Compound; Symmetry; System; Method; D(E) averaged from about 0.2 eV below to about 0.2 eV above E_F [states/eV per atom]
(11-20) EuGe2-type CaSi2 surface; -; slab thickness = 15.5 Å; r²SCAN; 0.196
Hf-Re compound HfRe2; P63/mmc; (10-10) face, slab thickness = 9.0 Å; r²SCAN; 0.851
(001) C54-TiSi2 surface; -; slab thickness = 10.6 Å; MS2; 0.534
(11-20) PdCoOSe surface; R3m; slab thickness = 7.9 Å; LDA; 0.836
TaWMo; -; (100) film, about 8 Å thick (on the ordered crystal's own axes), with Nb for the outermost Mo; GGA-PBEsol; 1.100
(0001) hcp Cu surface; -; slab thickness = 10.3 Å; revPBE; 0.361
(100) ordered CoGe0.5Si0.5 surface; C2/m; slab thickness = 17.3 Å; r²SCAN; 0.550
Pt-Ni-Al compound PtNiAl2; Pmn21; (100) face, slab thickness = 8.3 Å; GGA-PBEsol; 0.451